Formula & Symmetry & Case & Functional & Result \\
\hline
InGa3Al2As6 & Pm & neutral In-on-Ga antisite (site 1 of 3), 48-atom cell, from the pure elements & SevenNet-0 (machine-learned potential) & E$_f$ 0.29 eV \\
orthorhombic Au1 Cs1 P1 Rb1 & No. 38 & Ge substituting for P (Ge$_{P}$) (6-fold site), 1/8 substitution & GGA-PBEsol & theoretical HOMO-LUMO gap 0.115 eV \\